Computed values

double perovskite Sr2NiIrO6 (P21/c) / r2SCAN+U / calculated band gap: 0.87 eV
Pb2ZrTiO6 (P4mm) / DFT-r2SCAN / bulk modulus: 108 GPa; vs expt.: PbZr0.5Ti0.5O3 (alloy): bulk modulus = 76 GPa (ceramic, sample possibly porous)